Computed values

BN (F-43m), La-for-B substitution, net charge +2 e / r2SCAN / nearest-neighbor La–N distance: 1.91 Å / La–N stretching force constant for the nearest N atom: 24.0 eV/Å² / distance from La to each of its 2nd to 4th closest N neighbours: 2.06 Å / bond-stretching force constant between lanthanum and each of its 2nd to 4th closest nitrogen atoms: 19.3 eV/Å²
w-InN, La-for-In substitution, charge state q = 0 / r2SCAN / lanthanum–nitrogen distance for the 3 closest nitrogen neighbors: 2.35 Å / radial force constant kr between La and each of its 3 nearest N neighbours: 6.2 eV/Å² / La–N distance (4th nearest N atom): 2.38 Å / k_stretch(La–N) for the 4th nearest N: 5.4 eV/Å²